{"formula": "(100)-oriented Ba8 La1 surface", "sg": "I4/mmm", "case": "6.3-Å-thick slab", "xc": "vdW-DF3-opt2", "electronic density of states near the Fermi level (within about 0.2 eV) [states/eV per atom]": 2.400}
{"formula": "In1 Pd2 Yb2", "sg": "P4/mbm", "case": "substitutional Cd on the In site, substituted fraction x = 1/6", "xc": "LDA", "substitutional energy [eV]": 0.38}
{"formula": "Ni1 P1 Se3", "sg": "R-3", "case": "two-dimensional crystal, 2 layers thick", "xc": "r2SCAN+D3(BJ)", "remark": "not the ground state", "magnetic moment per atom [μ_B/atom]": 0.40}
{"formula": "Ge1 Si6 Sn1", "sg": "Pmm2", "case": "neutral Sn monovacancy, periodic cell with 32 atoms", "xc": "r2SCAN", "remark": "doubtful", "net magnetic moment of the simulation cell (spin only) [Bohr magnetons]": 0.074}
{"formula": "HfAgGe2", "sg": "P4/nmm", "xc": "PET-OMAD-S (machine-learned potential)", "V/N [Å³ per atom]": 17.3}
{"formula": "MgPb3S2Se2", "sg": "R3m", "case": "(11-20) surface, 10.3 Å film", "xc": "HSE06", "calculated direct band gap [eV]": 1.213}
{"formula": "HfPdAgAl", "sg": "F-43m", "xc": "r2SCAN", "a-axis length [angstrom]": 6.467, "theoretical density [g/cm³]": 10.31, "average nearest-neighbor distance [angstrom]": 2.800, "shortest interatomic distance [angstrom]": 2.800}
{"formula": "Zn8SSeTe6", "sg": "Pmm2", "xc": "LMBJ", "calculated largest gap near EF [eV]": 2.165, "calculated E_LUMO − E_HOMO [eV]": 2.165}